AgSO₄ (silver(II) sulphate) (P1̄, triclinic), neutral Oᵢ, periodic cell with 36 atoms by DFT-PBEsol → DOS within ~0.4 eV of EF 0.302 states/eV per atom
BaMg2Au2 (I4/mmm) by DFT-r2SCAN → a-axis lattice constant 4.469 Å, c 12.66 Å
AlGa₃In₃Sb₇ (P1, triclinic), neutral Al(In) (site 1 of 3), periodic cell with 28 atoms by DFT-HSE06 → computed max. energy gap near EF 0.713 eV, computed electronic gap between occupied and empty levels 0.713 eV
Ti₂PSe₂ (R3̄m, rhombohedral), ultrathin sheet, thickness 1 layer by HISS → DOS within ~0.2 eV of EF 0.319 states/eV per atom
SnPt₂Sr₂ (C2/c, monoclinic), (010) slab, film 8.9 angstroms in thickness by DFT-HSE06 → computed band gap 0.00 eV
WNbS₃Se (P3m1, trigonal) by MS-PBEl → DOS within ~0.4 eV of EF 0.375 states/eV per atom
TiCo3 (C2/m), Ta substituting for Ti (site 1 of 2), 1 in 9 by DFT-PBEsol → substitution energy 0.06 eV
LaZrSi (P4/nmm), Nb substituting for Zr, 1 in 8 by optPBE-vdW (remark: doubtful: it includes the strain energy of another functional's geometry) → substitution energy 0.22 eV
Sn5SSe4 (I4/mmm), (100) surface, 6.3 Å film by DFT-PBEsol → mean nearest-neighbour (NN) spacing 2.757 Å, z_max − z_min of the slab's atomic positions 4.039 Å, closest atom–atom distance 2.640 Å
Pt₂Ti₄Si₃Ge (Amm2, orthorhombic) by DFT-r2SCAN → DOS within ~0.4 eV of EF 0.581 states/eV per atom, polycrystalline shear modulus in the Voigt-Reuss-Hill approximation 98.12 GPa, Hill-averaged Young's modulus 248.2 GPa, mixing enthalpy with respect to P4/mbm Ti₂PtSi₂ and P4/mbm Ti₂PtGe₂ 1.083 meV per atom, νH 0.265, speed of sound (longitudinal, polycrystalline) 6.112 km s⁻¹
ZnCd₅STe₅ (Pmm2, orthorhombic), neutral V(Te) (site 2 of 5), periodic cell with 24 atoms by DFT (LDA) → computed max. energy gap near EF 0.560 eV, computed electronic gap between occupied and empty levels 0.560 eV
MgCN₂ (magnesium carbodiimide) (R3̄m, rhombohedral) by OFR2 → computed max. energy gap near EF 3.865 eV, computed electronic gap between occupied and empty levels 3.865 eV
MgSbSe₂Br, (110)-oriented slab, with a thickness of about 11 Å, orientation given in the ordered crystal's own axes by WC → electron affinity χ 4.18 eV
CoRh₄ (C2/m, monoclinic), (001) slab, film 11.2 angstroms in thickness by SOGGA (remark: doubtful: it includes the strain energy of another functional's geometry) → surface energy γ 2.91 J m⁻²
Al₂In₆N₅P₃ (Cm, monoclinic), neutral V(P) (site 2 of 3), 32-atom simulation cell, with respect to the elemental phases by r²SCAN+SOC (remark: doubtful: it includes the strain energy of another functional's geometry) → E_form 1.43 eV
NiPdSrSb₂ (P4/nmm, tetragonal), neutral Ni(Pd), periodic cell with 30 atoms by MS2 → DOS within ~0.4 eV of EF 0.538 states/eV per atom
TlI3 (Pnma), (010) surface, 9.3 Å film by DFT-HSE06 → computed minimum direct band gap 2.419 eV
Zr3Ti4As4 (Immm), Ge substituting for As (8-fold site), 25% Ge by DFT-r2SCAN → a-axis lattice constant 3.628 Å, unit-cell parameter b 7.726 Å, c 14.08 Å, doped-site bond distance d_avg, averaged over the 8 nearest neighbours 2.636 Å, relative change in volume per atom 0.765 %
HgK₂GeI₆ (R3, rhombohedral), Cl(I) (next to 1 Ge), site fraction 1/24 by PET-OMat-S (machine-learned potential) → substitution energy -0.91 eV
In2F3 (C2/m), (010) surface, 6.5 Å film by DFT-HSE06 → electron affinity χ 3.64 eV
Pt₄CaSi₂ (P4₂/mnm, tetragonal), neutral Pt(Si), 28-atom simulation cell, with respect to the elemental phases by SevenNet-l3i5 (machine-learned potential) → E_form 1.59 eV
ZnBaCl₄ (Pbcn, orthorhombic), (001) slab, film 6.8 angstroms in thickness by HSE12 → VBM depth below vacuum 9.09 eV
SnZrBr6 (C2/m) by rVV10 (remark: doubtful) → average electron effective mass 1.44 m₀
GeP (R3m), sheet, 2 layers by rVV10 → energy of cleavage 0.40 J m⁻²
Heusler TiPd2Sn (Fm-3m), (110) surface, 6.8 Å film by TM → DOS within ~0.2 eV of EF 0.990 states/eV per atom
BiSnPt₂ (P6̄m2, hexagonal), neutral Nᵢ, periodic cell with 32 atoms by DFT-r2SCAN → max. displacement of host atoms 0.520 Å
Al₂InAs₃ (P3m1, trigonal), P(As) (site 2 of 6), site fraction 1/24 by DFT-r2SCAN → a-axis lattice constant 4.095 Å, c 20.27 Å, doped-site bond distance d_avg, averaged over the 4 nearest neighbours 2.471 Å, relative change in volume per atom -0.458 %
two-layer pseudowollastonite (monocalcium silicate), Bi(Si) (site 1 of 2), site fraction 1/6 by r²SCAN+D4 → net spin magnetic moment per cell 1 Bohr magnetons, max. atomic spin moment ms 0.383 Bohr magnetons
Al₄CoFe₃Mn₄ (I4mm, tetragonal) by MACE-MPA-0 (machine-learned potential) → bulk modulus B0 132 GPa
RbHg2InTe4 (I222) by DFT-r2SCAN → directionally averaged hole effective mass (harmonic mean) 1.123 m₀
Al₄GaP₂As₃ (I4̄m2, tetragonal) by DFT-PBEsol → directionally averaged hole effective mass (harmonic mean) 0.249 m₀, polycrystalline shear modulus in the Voigt-Reuss-Hill approximation 42.90 GPa, Hill-averaged Young's modulus 108.6 GPa, c11 143.3 GPa, c12 31.04 GPa
Ag₂HgBr₄ (silver tetrabromomercurate(II)) (I4̄2m, tetragonal), (101) slab, film 10.7 angstroms in thickness by DFT-PBEsol → surface energy γ 0.09 J m⁻²